BeSiN2(010) on a Cu2ZnGeSe4(101) substrate / r2SCAN+rVV10 / W_sep: 1.10 J m-2 / shortest distance across the interface: 1.93 Å / interface dipole potential: -0.565 eV